Calculated properties

DFT (r2SCAN) gives a (0 0 1)-oriented surface of Ni₃CrMo₂O₁₂ (P-1) (slab: large) a ΔE_CO* (r2SCAN) of -0.78 eV. DFT (r2SCAN) gives a (0 0 1)-oriented surface of Li₇Hf₁₄N₁₈ (C2/m) a ΔE_CO* (r2SCAN) of -0.47 eV. DFT (r2SCAN) predicts that a (10-13)-oriented surface of NiAg₂Sn₃ (P6₃/mmc) (slab: large) has a ΔE_CO* (r2SCAN) of -1.39 eV. DFT (r2SCAN) gives a (1 1 0)-oriented surface of Heusler Pd₂ZrAl (Fm-3m) a ΔE_CO* (r2SCAN) of -2.28 eV. DFT (r2SCAN) predicts that a (01-12)-oriented surface of Pd₃B₂ (R-3c) (slab: large) has a ΔE_CO* (r2SCAN) of -1.11 eV. DFT (r2SCAN) gives a (1 1 2)-oriented surface of WAl₃ (I4/mmm) (slab: large) a ΔE_CO* (r2SCAN) of -2.33 eV. DFT (r2SCAN) gives a (3 2 1)-oriented surface of Mg₃Pt₁₇Ga₄ (Pmmm) a ΔE_CO* (r2SCAN) of -2.07 eV. DFT (r2SCAN) gives a (1 0 0)-oriented surface of Os₃Ir₇Al₁₁ (Cmmm) (slab: large) a ΔE_CO* (r2SCAN) of -0.88 eV.